SnGeSi6 [Pm] / hybrid DFT (HSE06) (remark: doubtful: it includes the strain energy of another functional's geometry) / energy of mixing from GeSi3 and SnSi3 in the Pmm2 structure: 11.00 meV/atom